Calculated properties

| crystal | symmetry | case | functional | remark | result |
|---|---|---|---|---|---|
| Hf2ZrC2N | P-3m1 | neutral Zr-on-Hf antisite, 24-atom cell, from the pure elements | HSE06 hybrid DFT | doubtful: it includes the strain energy of another functional's geometry | formation energy 0.0 eV |
| Cd2HgTe3 | - | (010) film, about 14 Å thick ({110} on the underlying cubic axes), with Se for the outermost Te | HISS | - | theoretical smallest direct gap 1.717 eV |
| Pt3NiAl5 | P3m1 | neutral Ni interstitial, 36-atom cell, from the pure elements | DFT-LDA | doubtful: it includes the strain energy of another functional's geometry | formation energy -1.3 eV |
| Cr6GaGe | Pm-3, #200 | Ga-site Zn, 1 out of 4 | HSE06 hybrid DFT | doubtful: it includes the strain energy of another functional's geometry | substitution energy 1.0 eV |
| perovskite O3VY | Pnma, #62 | - | PBEsol+DMFT | - | largest lasting moment of a d shell in the paramagnet 1.899 μB; largest instantaneous moment of a d shell 2.127 μB |
| Bi2FeHfO6 | P21/c, #14 | - | revPBE0 | doubtful | theoretical widest gap near the Fermi level 3.503 eV |
| FrGaS2 | C2/c, #15 | (001) surface plane, 8.2 Å slab | HSE06 hybrid DFT | - | mean distance to the nearest neighbour 2.556 Å; distance between the film's outermost nuclei 7.356 Å; shortest distance between two atoms 2.095 Å |
| AgBrO2Sr2 | R-3m, #166 | Ag-site Cd, 1 out of 4 | DFT (PBEsol) | doubtful: the moment doesn't fit the electron count, so bands are partly filled on this k-mesh | theoretical widest gap near the Fermi level 2.142 eV; theoretical gap between filled and empty levels 0.000 eV |
| La4Pd4Sn3Zn | Pm, #6 | - | DFT (PBEsol) | - | formation energy -0.9 eV per atom |
| Zr4NbPd3 | P4/mmm | - | PET-MAD-S 1.6 (machine-learned potential) | - | formation energy -0.5 eV per atom |
| Li4O5W | P-1, #2 | Li-site Co (site 2 of 5), 1 out of 16 | r2SCAN+rVV10 | - | substitution energy 3.3 eV |
| SrIrPdGa2 | P4/nmm | (100) surface, 6.5 Å film | r2SCAN meta-GGA | - | mean distance to the nearest neighbour 2.612 Å; distance between the film's outermost nuclei 4.572 Å; shortest distance between two atoms 2.444 Å |
| As2CaCoRu | I-4m2, #119 | (100) surface plane, 7.9 Å slab | HSE06 hybrid DFT | - | work function 4.2 eV |
| InMgRh2 | P4/mmm, #123 | neutral antisite In on the Rh sublattice, 32-site supercell | r2SCAN+D3(BJ)-ATM | - | density of states within about 0.4 eV of the Fermi level 0.255 states/eV per atom |
| Ga5InP6 | Pmm2, #25 | neutral antisite P on the Ga sublattice (site 3 of 3), 24-site supercell | r2SCAN0 | doubtful | theoretical widest gap near the Fermi level 0.729 eV |
| Mn2AsSb | P-6m2 | Bi substituting for Sb, 25% Bi | r2SCAN meta-GGA | - | density of states within about 0.4 eV of the Fermi level 0.461 states/eV per atom; spin polarisation near the Fermi level -0.28 %; net spin moment of the cell 25.77 μB; largest spin moment on one atom 3.396 μB |